Computed values

Crystal & Symmetry & Theory & Remark & Result \\
\hline
cubic PbIn₈O₈(210) slab & Fm3̄m, no. 225 & DFT-PBEsol & - & surface energy per unit area 0.42 J/m2 \\
hexagonal AlNbO₃ & P6̄m2, no. 187 & r2SCAN+rVV10 with independent particles and HSE06's gap, where absorption reaches 1 per μm & by direct transitions alone, 0.43 eV above the indirect gap & threshold energy hν for an absorption coefficient of 1 per micron 2.62 eV \\
monoclinic Sr₂PbSbO₆ & P2₁/c, no. 14 & r2SCAN+rVV10 & - & cell volume per atom 14.4 Å^3/atom \\
trigonal magnesium hydride & P3̄m1, no. 164 & r2SCAN+rVV10 & - & shear modulus of elasticity 15 GPa; tensile modulus 38 GPa \\
cubic LiIn₂MoF₆ & Fm3̄m, no. 225 & r2SCAN+U & - & ΔHf -2.46 eV per atom \\
orthorhombic Sb₂SiO₅ & Cmc2₁, no. 36 & r2SCAN+rVV10 with the gap of HSE06, with independent particles & - & thin-film extinction coefficient (k) at λ = 193 nm 1.02; refractive index n of the film at 193 nm 2.35 \\
monoclinic Mg₃(SeO₄)₂F₂ & P2₁/c, no. 14 & a calculation of effective masses (r2SCAN on HSE06's structure, without spin-orbit coupling) & - & vertical energy spacing from the valence band edge to the next band below 0.08 eV \\
tetragonal ScRu₄B₄ & I4₁/acd, no. 142 & DFT-r2SCAN & - & calculated density 8.13 g/cm3; energy relative to the most stable decomposition products 61 meV/atom; cohesive energy 6.50 eV per atom; density of states at the Fermi energy 0.80 per eV per atom \\
orthorhombic Zn₃(CN₂)₂(OH)F & Imm2, no. 44 & r2SCAN+rVV10 & - & ΔHf -0.68 eV per atom \\
orthorhombic MnGeO₄ & Cmmm, no. 65 & DFT-r2SCAN & - & cell volume per atom 9.3 Å^3/atom \\
monoclinic Bi₄In₆Ga₆O₂₁ & Cm, no. 8 & DFT-r2SCAN & - & ΔHf -1.66 eV per atom \\
monoclinic MgZnSi₂P₄ & P2₁, no. 4 & r2SCAN+rVV10 & - & cell volume per atom 19.8 Å^3/atom \\